DFT results

## cubic NaPrTe2 (#227)
G₀W₀@r2SCAN results
remark: 4f levels left out
calculated G0W0 band gap: 2.26 eV